Calculations on Au2Ga on β-Ga2O3(100) with DFT (r2SCAN) yield an interfacial energy of 1.10 J/m2. Calculations on Er3Si5 on CdTe(110) with DFT (r2SCAN) yield an interfacial energy of 0.11 J/m2. Calculations on ScSn2 on InGaAs2(001) with DFT (r2SCAN) yield an interfacial energy of 0.06 J/m2. With DFT (r2SCAN), we obtain for HfGa3 on Ge(001) an interfacial energy of 1.09 J/m2. Calculations on Pt3Sn on ZnO(000-1) with DFT (r2SCAN) yield an interfacial energy of 1.08 J/m2. With DFT (r2SCAN), we obtain for Ni3B on c-BN(110) an interfacial energy of 4.14 J/m2. With DFT (r2SCAN), we obtain for VPt2 on Ge(110) an interfacial energy of 0.46 J/m2. Calculations on W on BP(110) with DFT (r2SCAN) yield an interfacial energy of 2.24 J/m2. With DFT (r2SCAN), we obtain for Ca on GaP(001) an interfacial energy of -2.74 J/m2. Calculations on Er on GaSb(110) with DFT (r2SCAN) yield an interfacial energy of -2.46 J/m2. Calculations on V2AlC on H-terminated diamond(111) with DFT (r2SCAN) yield an interfacial energy of 1.19 J/m2. Calculations on TiNi on Si(001) with DFT (r2SCAN) yield an interfacial energy of -0.21 J/m2.